Calculated properties

Within r2SCAN+rVV10, from the optical spectrum, Heusler LuNi2Sn (Fm-3m) is found to have a conduction-electron plasma energy of 4.07 eV.
Within r2SCAN, Ag2O3 (Fdd2, no. 43) is found to have a compression modulus of 95 GPa.
Within r2SCAN, BaBi2Nb2O9 (I4/mmm) (remark: or more) is found to have a maximum directional electron effective mass of 50 mₑ and a maximum eigenvalue of the hole effective-mass tensor of 50 mₑ.
ordered KTa0.5Nb0.5O3 (R3m, no. 160) was studied in PBEsol, where its ion-clamped dielectric constant equals 5.56, its lowest zone-center optical phonon frequency equals 132 1/cm, its highest zone-centre vibrational frequency including the LO shift equals 901 1/cm, its static birefringence equals 2.39 and its lowest polar transverse optical phonon frequency ω_TO equals 132 1/cm.
KAsO2 (Ama2) was studied in HSE06, where its total magnetic moment per atom equals 0.00 μB/atom.
KNbO6W (Cm, no. 8) was studied in r2SCAN, where its calculated direct band gap equals 2.33 eV.
Ba3HfSb2O9 (P3m1) was studied in HSE06, where its calculated direct band gap equals 3.26 eV and its calculated E_g^SOC equals 2.70 eV.
B2KNb2O2 (R-3m, no. 166) was studied in isotropic Eliashberg theory in r2SCAN, where its T_c obtained from the isotropic Eliashberg equations with the r²SCAN functional equals 0.1 K.